{"formula": "surface of dried amorphous SiO2, with exposed Si atoms under strain and 1.4 free OH per square nanometre", "case": "C atom (in C4H10N; bonded to 2 H, N and C; one of 2 alike) of reacted SiH2(NEt2)2 (split into C4H12NSi (on O) and C4H10N (on Si)), adsorbed at an areal density of 0.69/nm²", "xc": "r2SCAN ΔSCF on r2SCAN+rVV10 geometries", "remark": "its lab check passed, but had no case like this; one small patch, and a learned potential made the glass; the surface is metastable, as it has a lower form; other products may be lower", "C 1s BE (vs. E_vac of the adsorbate-free surface, one-point calibration to experiment) [eV]": 291.21}